Mn3O4 [#57] was studied in r²SCAN+U, where its log moment slope with log volume equals 0.17 and its hydrostatic bulk modulus equals 158 GPa. As measured, it has a bulk modulus of 166.6 GPa (marokite type, powder, isothermal, high-pressure phase, extrapolated to zero pressure, K' assumed 4, diamond anvil cell XRD).
Within DFT (r2SCAN), Ni9CoFe2 [#123] is found to have a log moment slope with log volume of 0.39 and a hydrostatic bulk modulus of 214 GPa.
Zn2Co4La3 [#12] was studied in DFT (r2SCAN), where its log moment slope with log volume equals 1.57 and its hydrostatic bulk modulus equals 67.5 GPa.
BiFe2La5 [#69] was studied in DFT (r2SCAN), where its log moment slope with log volume equals 1.02 and its hydrostatic bulk modulus equals 38.5 GPa.
Within DFT (r2SCAN), GaFeSc [#74] is found to have a log moment slope with log volume of 1.20 and a hydrostatic bulk modulus of 104 GPa.
NiCo4Cr [#123] was studied in DFT (r2SCAN), where its log moment slope with log volume equals 0.71 and its hydrostatic bulk modulus equals 216 GPa.
Within DFT (r2SCAN), AlNiCoNb [#216] is found to have a log moment slope with log volume of 0.99 and a hydrostatic bulk modulus of 189 GPa.
Within DFT (r2SCAN), Rh5Fe4Mg [#123] is found to have a log moment slope with log volume of 0.25 and a hydrostatic bulk modulus of 187 GPa.
Al2FeTi4O [#164] was studied in DFT (r2SCAN), where its log moment slope with log volume equals 2.13 and its hydrostatic bulk modulus equals 136 GPa.
Ti3TaSn2 [Cmmm] was studied in DFT (r2SCAN), where its log moment slope with log volume equals 3.80 and its hydrostatic bulk modulus equals 129 GPa.
FeCa2Si2 [#12] was studied in DFT (r2SCAN), where its log moment slope with log volume equals 0.47 and its hydrostatic bulk modulus equals 59.2 GPa.
TmCoSi [Pnma] was studied in DFT (r2SCAN) (remark: 4f moments left out), where its log moment slope with log volume equals 4.05 and its hydrostatic bulk modulus equals 113 GPa.
Within DFT (r2SCAN), CuTi2HfN [#123] is found to have a log moment slope with log volume of 3.35 and a hydrostatic bulk modulus of 175 GPa.
In5MnHf [#123] was studied in DFT (r2SCAN), where its log moment slope with log volume equals 0.90 and its hydrostatic bulk modulus equals 61.6 GPa.
WPaLi2O6 [#2] was studied in DFT (r2SCAN), where its log moment slope with log volume equals 0.21 and its hydrostatic bulk modulus equals 131 GPa.
Ni2CoB [#63] was studied in DFT (r2SCAN), where its log moment slope with log volume equals 1.01 and its hydrostatic bulk modulus equals 232 GPa.